As<sub>3</sub>In<sub>2</sub>GaSe<sub>6</sub>Te<sub>3</sub>, free-standing 2D crystal, cell parameters taken from Sb<sub>3</sub>In<sub>2</sub>GaSe<sub>6</sub>Te<sub>3</sub> / hybrid DFT (HSE06) / computed band gap: 1.2 eV